Simulation summary

| Formula | Symmetry | Case | Theory | Remark | Result |
|---|---|---|---|---|---|
| cubic Tb<sub>3</sub>Cu<sub>3</sub>Sb<sub>4</sub> | I-43d | (110) slab, top layer a half layer of TbCu, then Sb, from the bulk band edges | r²SCAN | 4f levels left out | ionization energy 3.84 eV |
| tetragonal AgHg<sub>2</sub>GaS<sub>4</sub> | I-42m | Hg-site La (La<sub>Hg</sub>) | DD-RSH-CAM | - | transition level above valence band (+1/0) 1.52 eV; transition level below conduction band (+1/0) 0.00 eV |
| tetragonal BeZnGe<sub>2</sub>As<sub>4</sub> | I-4 | Zn-site vacancy (V<sub>Zn</sub>) | r2SCAN with HSE06 band edges | - | transition level above valence band (0/-1) 0.03 eV; transition level below conduction band (0/-1) 1.28 eV; transition level above valence band (-1/-2) 0.10 eV; transition level below conduction band (-1/-2) 1.20 eV |
| antiperovskite Sr<sub>3</sub>SnO | - | O vacancy migration, path: the easiest | r2SCAN+rVV10 on a learned potential's paths | - | migration barrier 3.79 eV |
| Ca2PdO4 | Pbam | interstitial O | r2SCAN with HSE06 band edges | further charges may be stable | zero phonon line (hole capture at charge -1) 1.84 eV; relaxation energy (hole capture at charge -1) 1.52 eV |
| tetragonal Cd<sub>5</sub>OS<sub>4</sub> | I-4m2 | S-site N (N<sub>S</sub>), crystallographic site 4f, (x, y, z) = (0, 0.5, 0.66) | r2SCAN with HSE06 band edges | - | unpaired electrons (charge 0) 1; unpaired electrons (charge -1) 0.00 |
| monoclinic Sr2GaWO6 | P2_1/c, monoclinic | (100)-oriented surface, outermost layer a half layer of Ga, subsurface O | r2SCAN+U | - | moment within spheres of topmost atoms (W) 0.00 μB |
| theta-Al<sub>2</sub>O<sub>3</sub> | - | Ga–F complex (Ga<sub>Al</sub>–F<sub>O</sub>) | PBE0 | - | transition level above valence band (+1/-1) 5.58 eV |
| rhombohedral Ba<sub>2</sub>ZnTeO<sub>6</sub> | R-3m | (0001) slab, top layer a half layer of Zn, then Ba and, on the other side, top layer a half layer of Zn, then BaO<sub>3</sub> | r²SCAN | - | mean surface energy 1.16 J/m²; filled surface states above valence top 0.29 eV; empty surface states below conduction bottom 1.86 eV; mean tensile surface stress averaged over directions 0.0 N/m |
| tetragonal BaAg<sub>2</sub>O<sub>2</sub> | I4<sub>1</sub>/amd | (001) slab, top layer a half layer of Ag, then O, from the bulk band edges | HSE06 | - | ionization energy 4.65 eV |
| ordered inverse spinel Zn<sub>2</sub>TiO<sub>4</sub> | - | antisite Ti on the Zn sublattice (Ti<sub>Zn</sub>), Wyckoff 4a (0, 0.24, 0), at the chemical potential limit that most favors the defect | r2SCAN with HSE06 band edges | further charges may be stable | formation energy with Fermi level at valence band top (charge +2) -6.07 eV; formation energy with Fermi level at valence band top (charge +1) -2.83 eV |
| triclinic CsSnSe<sub>3</sub> | P-1 | Se-site N (N<sub>Se</sub>), 2i Wyckoff site with reduced coordinates (0.19, 0.62, 0.61) | r2SCAN+rVV10 with HSE06 band edges | - | zero phonon line (hole capture at charge -1) 1.51 eV; relaxation energy (hole capture at charge -1) 0.47 eV; mean phonon energy (hole capture at charge -1) 38 meV; lower bound on the Huang Rhys factor (hole capture at charge -1) 12.4; classical barrier to nonradiative capture (hole capture at charge -1) 0.56 eV; emission peak if radiative (hole capture at charge -1) 1.03 eV |